First-principles data

Formula & Space group & System & Theory & Result \\
\hline
orthorhombic ReMo$_{3}$S$_{8}$ & No. 44 & at 1 GPa & revTPSS & near-Fermi-level density of states (DOS, window half-width ≈ 0.4 eV) 0.238 states/eV per atom \\
rhombohedral CrTiO$_{3}$ & No. 155 & - & DFT-PBE & lattice parameter a 4.991 angstrom; cell parameter along the c axis 14.11 angstrom; calculated density 4.840 g/cm^3; average nearest-neighbor distance ⟨d$_{NN}$⟩ 1.991 angstrom; shortest bond length from Cr to its first coordination sphere 1.980 angstrom; longest Cr bond length in the first coordination shell 2.039 angstrom \\